When Ru<sub>2</sub>TaGe (100) (space group I4/mmm, #139) (10.3 Å thick film) is calculated with r²SCAN, the DOS within ~0.2 eV of E<sub>F</sub> is 0.704 states/eV per atom.

We ran HSE on SnInCu (space group F-43m, #216) and found that its DOS within ~0.2 eV of E<sub>F</sub> is 0.315 states/eV per atom and its ⟨v<sub>F</sub>⟩ is 13.09 10⁵ m/s.

We ran r2SCAN-L on SnAuPd<sub>4</sub> (110) (space group C2/m, #12) (14.2 Å thick film) and found that its DOS within ~0.2 eV of E<sub>F</sub> is 0.446 states/eV per atom.

When a (110) slab of W<sub>3</sub>GeSi<sub>5</sub> (film thickness ~9 Å) is calculated with GGA-PBEsol, the DOS within ~0.2 eV of E<sub>F</sub> is 0.486 states/eV per atom.

When Mg<sub>3</sub>Ca (10-11) (space group P6<sub>3</sub>/mmc, #194) (3.9 Å thick film) is calculated with HISS (remark: doubtful), the DOS within ~0.2 eV of E<sub>F</sub> is 0.516 states/eV per atom.

We ran HSE on hexagonal close-packed Ba and found that its DOS within ~0.2 eV of E<sub>F</sub> is 1.263 states/eV per atom and its ⟨v<sub>F</sub>⟩ is 2.981 10⁵ m/s.

When CuAg<sub>7</sub> (100) (space group Cmmm, #65) (7.8 Å thick film) is calculated with DFT-LDA, the DOS within ~0.2 eV of E<sub>F</sub> is 0.269 states/eV per atom.

When a (101) film of PdAuAl4 (about 14 Å thick ({111} on the underlying cubic axes), with Sn for the outermost Al) is calculated with optB86b-vdW, the DOS within ~0.2 eV of E<sub>F</sub> is 0.455 states/eV per atom.

We ran DFT-LDA on a (10-10) film of Mg5Bi (about 8 Å thick ({11-20} on the underlying hexagonal axes), with Cd for the outermost Mg) and found that its DOS within ~0.2 eV of E<sub>F</sub> is 0.377 states/eV per atom.

We ran HSE on the (010) surface of MgZn6Ga2 (space group Immm) (14.9 Å film) and found that its DOS within ~0.2 eV of E<sub>F</sub> is 0.254 states/eV per atom.

When Mn<sub>2</sub>HfP<sub>2</sub> (100) (space group I4/mmm, #139) (3.8 Å thick film) is calculated with r²SCAN, the DOS within ~0.2 eV of E<sub>F</sub> is 0.605 states/eV per atom, the degree of spin polarisation around E<sub>F</sub> is -14.50 % and the maximum local spin moment is 3.635 μB.

When Pt<sub>2</sub>Fe (space group P6<sub>3</sub>/mmc, #194) is calculated with HSE, the DOS within ~0.2 eV of E<sub>F</sub> is 0.363 states/eV per atom, the degree of spin polarisation around E<sub>F</sub> is -31.48 % and the maximum local spin moment is 3.663 μB.

We ran AM05 on a (110) slab of GaNi<sub>2</sub>Zr (approximately 8 Å thick, with In on the outermost Ga sites) and found that its DOS within ~0.2 eV of E<sub>F</sub> is 0.649 states/eV per atom.

When Pt<sub>2</sub>Ca (10-10) (space group P6<sub>3</sub>/mmc, #194) (4.6 Å thick film) is calculated with SOGGA, the DOS within ~0.2 eV of E<sub>F</sub> is 0.983 states/eV per atom.

We ran GGA-PBEsol on ScAsTe (100) (space group P4/nmm, #129) (3.9 Å thick film) and found that its DOS within ~0.2 eV of E<sub>F</sub> is 0.181 states/eV per atom.

We ran DFT-LDA on Al<sub>2</sub>ZnNi<sub>2</sub> (0001) (space group P-3m1, #164) (14.6 Å thick film) and found that its DOS within ~0.2 eV of E<sub>F</sub> is 0.476 states/eV per atom.

We ran WC on PoSe<sub>3</sub> (space group Im-3m, #229) and found that its DOS within ~0.2 eV of E<sub>F</sub> is 0.569 states/eV per atom and its ⟨v<sub>F</sub>⟩ is 12.85 10⁵ m/s.

When AlZn<sub>3</sub>Ca (100) (space group I4mm, #107) (8.3 Å thick film) is calculated with r²SCAN, the DOS within ~0.2 eV of E<sub>F</sub> is 0.465 states/eV per atom.

We ran OFR2 on a (100) slab of AgPd<sub>8</sub>Fe<sub>2</sub> (with a thickness of about 13 Å, orientation given in the ordered crystal's own axes) and found that its DOS within ~0.2 eV of E<sub>F</sub> is 0.738 states/eV per atom, its degree of spin polarisation around E<sub>F</sub> is -39.67 % and its maximum local spin moment is 3.412 μB.

When the (110) surface of Sr5CaZn4 (space group P4/mmm) (10.9 Å film) is calculated with GGA-PBEsol, the DOS within ~0.2 eV of E<sub>F</sub> is 0.995 states/eV per atom.

We ran HSE on the (110) surface of CaZr4Zn5 (space group P4/mmm) (7.1 Å film) and found that its DOS within ~0.2 eV of E<sub>F</sub> is 0.697 states/eV per atom.

When In<sub>4</sub>Ni<sub>3</sub> (110) (space group C2/m, #12) (11.6 Å thick film) is calculated with HSE, the DOS within ~0.2 eV of E<sub>F</sub> is 0.397 states/eV per atom.

When Nb<sub>3</sub>Ge<sub>2</sub> (100) (space group P4/mbm, #127) (6.8 Å thick film) is calculated with r²SCAN, the DOS within ~0.2 eV of E<sub>F</sub> is 0.948 states/eV per atom.

We ran GGA-PBEsol on a (100) slab of InCuAu<sub>3</sub> (approximately 8 Å thick, indexed in the ordered unit cell, with Ag on the outermost In sites) (remark: doubtful) and found that its DOS within ~0.2 eV of E<sub>F</sub> is 0.334 states/eV per atom.